According to r2SCAN+rVV10, Hf2Mn (I4/mcm) has a heat of formation of 0.01 eV per atom.
At the r²SCAN level, RbIn7 (R-3m) shows a heat of formation of -0.15 eV per atom.